## uncovered cubic TaN(100) in a distorted form, reaction hexyne → C6H10* (in which its C bonds to the surface's N; hexyne = 3-hexyne), simulation cell cross-section 1.54 nm²
r²SCAN+rVV10 results
remark: a structure isn't fully relaxed; the ideal slab's distortion is peculiar to this cell
d<sub>TS</sub>(C–N) of the bond formed in the reaction: 1.95 Å
lower bound on ν<sub>imag</sub> of the transition state: 285 cm⁻¹